## VWN2 in Imm2, niobium at the vanadium position (Nb_{V}), 1/8 substitution
r2SCAN results
length of lattice vector a: 2.823 Å
unit cell dimension b: 5.525 Å
unit cell dimension c: 4.879 Å
average distance from the impurity site to the 6 nearest atoms: 2.177 Å
volumetric strain based on volume per atom: 1.565 %

## Hf2SnS3Se3, phosphorus at the selenium position (P_{Se}) (site 3 of 3) in a sheet, 1/9 substitution
PBE results
length of lattice vector a: 3.678 Å
unit cell dimension b: 19.50 Å
out-of-plane distance between the outermost atoms: 3.401 Å
average distance from the impurity site to the 3 nearest atoms: 2.542 Å
per-atom area change ΔA/A0: -1.206 %

## fluorite-type platinum dialuminide in Fm-3m
PBEsol results
length of lattice vector a: 5.896 Å
measured: a = 5.922 Å (cubic)

## TaW3N4 in C2
PBE results
length of lattice vector a: 5.803 Å
unit cell dimension b: 10.02 Å
unit cell dimension c: 2.893 Å

## GeSi13 in P1, In substituting for Si (site 2 of 13), 1 in 26
PBEsol results
length of lattice vector a: 3.849 Å
unit cell dimension b: 6.721 Å
unit cell dimension c: 11.71 Å
average distance from the impurity site to the 4 nearest atoms: 2.552 Å
volumetric strain based on volume per atom: 1.902 %

## chalcopyrite zinc tin phosphide in I-42d
PBEsol results
length of lattice vector a: 5.621 Å
unit cell dimension c: 11.28 Å
mass per unit volume: 4.586 g/cm^3
⟨dNN⟩: 2.400 Å
minimum interatomic distance: 2.361 Å
measured: a = 5.651, c = 11.302 Å (chalcopyrite, ordered, X-ray diffraction), density 4.527 g/cm³ (chalcopyrite, X-ray)

## GeBi2Te4 in R3m, iodine at the tellurium position (I_{Te}) (next to 3 Bi), 1/16 substitution
rVV10 results
length of lattice vector a: 4.443 Å
unit cell dimension c: 42.46 Å
average distance from the impurity site to the 3 nearest atoms: 3.251 Å
volumetric strain based on volume per atom: 1.373 %

## CdSnTe3 in R3m, vanadium at the tin position, 1/7 substitution
PBE results
length of lattice vector a: 4.374 Å
unit cell dimension c: 27.86 Å
average distance from the impurity site to the 6 nearest atoms: 2.753 Å
volumetric strain based on volume per atom: -0.350 %

## CdS in I4/mmm, under +3% of biaxial strain in the (001) plane
PBEsol results
length of lattice vector a: 3.937 Å
unit cell dimension c: 5.293 Å

## CaSnSiO5 in C2/c, Nb substituting for Si, 1 in 4
PBEsol results
length of lattice vector a: 6.754 Å
unit cell dimension b: 9.064 Å
unit cell dimension c: 7.263 Å
average distance from the impurity site to the 4 nearest atoms: 1.851 Å
volumetric strain based on volume per atom: 4.484 %

## CdCl2-type cobalt chloride in R-3m
r²SCAN+rVV10 results
length of lattice vector a: 3.518 Å
unit cell dimension c: 17.09 Å
mass per unit volume: 3.530 g/cm^3
⟨dNN⟩: 2.426 Å
mean spacing of neighbouring layers: 5.697 Å
measured: a = 3.544 Å (CdCl2 type), density 3.367 g/cm³ (298 K)

## ZrTaTe4 in P-3m1, chromium at the tantalum position (Cr_{Ta}), 1/4 substitution
rev-vdW-DF2 results
length of lattice vector a: 3.812 Å
unit cell dimension c: 13.36 Å
average distance from the impurity site to the 6 nearest atoms: 2.750 Å
volumetric strain based on volume per atom: -0.013 %

## InGa3O6 in R3
PBE results
length of lattice vector a: 5.189 Å
unit cell dimension c: 13.88 Å

## Fe3Co2 in I4/mmm
PBEsol results
length of lattice vector a: 2.798 Å
unit cell dimension c: 14.04 Å
mass per unit volume: 8.620 g/cm^3
⟨dNN⟩: 2.423 Å
minimum interatomic distance: 2.422 Å

## bcc Fe in Im-3m
PBE results
length of lattice vector a: 2.831 Å
measured: a = 2.866 Å (bcc, polycrystal, 298 K, high-purity vacuum-melted iron)

## wurtzite magnesium telluride in P63mc, gallium at the magnesium position (Ga_{Mg}), 25% Ga doping
PBEsol results
length of lattice vector a: 4.649 Å
unit cell dimension c: 7.073 Å
average distance from the impurity site to the 4 nearest atoms: 2.741 Å
volumetric strain based on volume per atom: -0.947 %

## LaYAl2O6 in R32, cadmium at the aluminum position (Cd_{Al}), 1/8 substitution
PBEsol results
length of lattice vector a: 5.367 Å
unit cell dimension c: 13.11 Å
average distance from the impurity site to the 6 nearest atoms: 2.144 Å
volumetric strain based on volume per atom: 4.207 %

## CuInSTe in I212121
PBE results
length of lattice vector a: 5.917 Å
unit cell dimension b: 5.954 Å
unit cell dimension c: 11.95 Å

## strontium iodide (SrI2) in Pnma, tellurium at the iodine position (Te_{I}) (3-fold site), 1/16 substitution
PBE results
length of lattice vector a: 12.57 Å
unit cell dimension b: 5.030 Å
unit cell dimension c: 8.550 Å
average distance from the impurity site to the 3 nearest atoms: 3.315 Å
volumetric strain based on volume per atom: 0.340 %

## Zr4WC5 in R-3m, hafnium at the zirconium position (Hf_{Zr}) (site 1 of 2), 1/16 substitution
PBE results
length of lattice vector a: 3.275 Å
unit cell dimension c: 40.09 Å
average distance from the impurity site to the 6 nearest atoms: 2.317 Å
volumetric strain based on volume per atom: -0.106 %

## Cu2WS2Se2 in Cmm2
PBE+D3(BJ) results
length of lattice vector a: 7.572 Å
unit cell dimension b: 7.842 Å
unit cell dimension c: 5.214 Å
mass per unit volume: 5.717 g/cm^3
⟨dNN⟩: 2.296 Å
mean spacing of neighbouring layers: 5.214 Å

## LiAgTa2O6 in R3
PBEsol results
length of lattice vector a: 5.343 Å
unit cell dimension c: 13.85 Å

## Pt3TeSe5 in P3m1, gallium at the platinum position (Ga_{Pt}) (site 2 of 3), 1/12 substitution
r²SCAN+D3(BJ) results
length of lattice vector a: 3.790 Å
unit cell dimension c: 15.44 Å
average distance from the impurity site to the 6 nearest atoms: 2.597 Å
volumetric strain based on volume per atom: -0.382 %

## V6HgGe in Pm-3
PBEsol results
length of lattice vector a: 4.793 Å